{"formula": "gas-phase reaction SiI3N(C(CH3)(NCH3))(CH3) → SiI3NHCH3 + CH3NCCH2", "xc": "r²SCAN+rVV10//PBE0-D3(BJ)", "remark": "not checked against measurements", "reaction enthalpy at 298 K [kJ/mol]": 164.8}
{"formula": "insertion reaction RhCl3 + SiCl2 → Rh(SiCl3)Cl2 in the gas phase", "xc": "r²SCAN-D4//ωB97X-D3(BJ)", "remark": "the same calculation in ωB97M-V missed its lab check on transition metals' reaction enthalpies; a ground state's spin is unsure", "reaction enthalpy at 298 K [kJ/mol]": -322.0}
{"formula": "metathesis reaction SiCl(CH3)3 + Si2H6 → SiH(CH3)3 + SiH3SiH2Cl in the gas phase", "xc": "ωB97M-V//ωB97X-D3(BJ)", "remark": "not checked against measurements", "reaction enthalpy at 298 K [kJ/mol]": 30.1, "Gibbs energy of reaction at 100 °C and 1 bar [kJ/mol]": 24.1, "Gibbs energy of reaction at 200 °C and 1 bar [kJ/mol]": 22.7, "Gibbs energy of reaction at 300 °C and 1 bar [kJ/mol]": 21.5, "Gibbs energy of reaction at 400 °C and 1 bar [kJ/mol]": 20.3}
{"formula": "the gas-phase oxidative addition Ir(EtCp) + Si2H6 → Ir(EtCp)(SiH3)2", "xc": "r²SCAN-D4//ωB97X-D3(BJ)", "remark": "the same calculation in ωB97M-V missed its lab check on transition metals' reaction enthalpies; strong spin-orbit coupling is left out", "reaction enthalpy at 298 K [kJ/mol]": -356.7}